amorphous InGaZnO₄ with one added Ba atom, in the +2 charge state, mean over the most stable site of each cell by r2SCAN meta-GGA (remark: this method missed its lab check; a learned potential made the glass) -> minimum interatomic distance to Ba 2.54 Å